First-principles data

With r²SCAN molecular dynamics, we obtain for the recoil ejection of Mo from the surface of initially bare Mo(110), then modified (added N: 1.2 per nm²) (kick along the outward normal to the Mo atom, which has 10 Mo-Mo and 1 Mo-N bonds to the surface and lies 1.10 Å below the highest atom, 0.84 nm² cell at 0 K, one trajectory after a recoil of 9.643 eV) a kinetic energy of the Mo along the normal (at 13.41 fs) of 8.70 eV, a kinetic energy of the Mo along the normal (at 24.42 fs) of 7.77 eV, a kinetic energy of the Mo along the normal (at 38.48 fs) of 6.73 eV, a kinetic energy of the Mo along the normal (at 51.09 fs) of 5.73 eV, a kinetic energy of the Mo along the normal (at 67.62 fs) of 4.37 eV and a kinetic energy of the Mo along the normal (at 87.27 fs) of 2.95 eV.